compound & space group & method & result \\
\hline
ScNiGe & Pnma & r²SCAN & a-axis resistivity at 300 K 42 micro-ohm cm; ρ$_{b}$(300 K) 21 micro-ohm cm; resistivity ρ$_{c}$ at T = 300 K 51 micro-ohm cm \\
Zr$_{2}$Ag & I4/mmm, tetragonal & r²SCAN & a-axis resistivity at 300 K 29 micro-ohm cm; resistivity ρ$_{c}$ at T = 300 K 23 micro-ohm cm \\